According to CCSD(T) with a fixed core hole on r2SCAN+rVV10 geometries, a P atom (bonded to O and 3 Cl) of gaseous phosphoryl chloride (POCl3) (isolated molecule) has a P 2p3/2 chemical shift referenced to the phosphorus atom bonded to 3 H in the free PH3 molecule of 3.99 eV.
According to HSE06 ΔSCF on r2SCAN+rVV10 geometries, a P atom (in a molecule with no bond to the surface; bonded to 3 O and C) of intact adsorbed BuPO3H2 on low-cristobalite SiO2 (101) facet carrying trimethylsilyloxy groups at 2.4/nm² and OH at 2.4/nm² (at a coverage of 0.61/nm²) (remark: not checked against measurements; one of several forms of this termination) has a core-level P 2p3/2 binding-energy shift (relative to P bonded to 3 O and C in gaseous BuPO3H2) of -1.03 eV.
According to r2SCAN ΔSCF on r2SCAN+rVV10 geometries, a P atom (in a molecule with no bond to the surface; bonded to 3 O and C) of intact adsorbed BuPO3H2 on (0001)-oriented α-Al2O3 with its surface hydroxylated to 15.3 bridging OH per nm² (at a coverage of 0.73/nm²) (remark: not checked against measurements) has a core-level P 2p3/2 binding-energy shift (relative to P bonded to 3 O and C in gaseous BuPO3H2) of -1.70 eV, an initial-state part of the P 2p3/2 shift (relative to P bonded to 3 O and C in gaseous BuPO3H2) of -0.68 eV and a final-state (screening) part of the P 2p3/2 shift (relative to P bonded to 3 O and C in gaseous BuPO3H2) of -1.02 eV.